Computed values

Crystal; Symmetry; Case; Functional; Remark; Electron affinity [eV]
Li2PdI6; -; Na substituting for Li in a sheet, 1 in 8; hybrid DFT (HSE06); -; 5.27
triclinic ordered In0.25Ga0.75P0.25As0.75; P1, no. 1; (010)-oriented surface, 6.0 Å film; DFT-LDA; -; 4.97
rhombohedral PtS2; R-3m, no. 166; two-dimensional structure, 1 layer; DFT-LDA; -; 4.78
orthorhombic NaH3O2; Pbca, no. 61; two-dimensional structure, 1 layer; MS1; -; 1.01
trigonal TiMo2SiC4; P3m1, no. 156; (11-20)-oriented surface, 6.6 Å film; hybrid DFT (HSE06); doubtful: this k-mesh is coarse for a metal; 4.09
trigonal CsTlZn2Sb2; P-3m1, no. 164; (11-20)-oriented surface, 11.3 Å film; vdW-DF3-opt1; -; 3.23
MnFe2F8; I-42m; (101) surface, 4.3 Å film; DFT (r2SCAN); not the ground state; 6.75
Cu2SiS3; -; (010) film, about 11 Å thick (on the ordered crystal's own axes), with Se for the outermost S; DFT (r2SCAN); -; 4.10
cubic Cs2CeCl6; Fm-3m, no. 225; (111)-oriented surface, 6.1 Å film; DFT (PBEsol); -; 5.14
monoclinic NaAlSe2; C2/m, no. 12; (001)-oriented surface, 5.6 Å film; TM; -; 3.63
monoclinic SrSn2Te3; C2/m, no. 12; (010)-oriented surface, 13.7 Å film; hybrid DFT (HSE06); -; 4.63
monoclinic Ca2AlGeAs; P2_1/m, no. 11; (010)-oriented surface, 16.9 Å film; DFT (PBEsol); -; 3.23